compound & system & functional & remark & mean length of the stretching bonds [Å] & Cartesian force constant between the bond's two atoms (along the bond) [eV/Å²] \\
\hline
hydrogen-terminated silicon (110) with one hydrogen atom on every surface atom & band of the Si-H stretch of SiH bonded to three Si (5 modes per cell) at the reacting site before the step Si-H* + MoO2Cl2 → Si-MoO2Cl* + HCl, supercell cross-section 1.3 nm² & r²SCAN+rVV10 & - & 1.495 & 15.8 \\
low-cristobalite SiO$_{2}$(101) (single-silanol coverage: 4.9 nm⁻²) & band of the antisymmetric C-H stretch of CH3 bonded to C (12 modes per cell) at the reacting site after the step O-H* + Mo(NtBu)2(NMe2)2 → O-Mo(NtBu)2(NMe2)* + HNMe2, supercell cross-section 1.6 nm² & r²SCAN+rVV10 & the product may have lower forms & 1.093 & 29.9 \\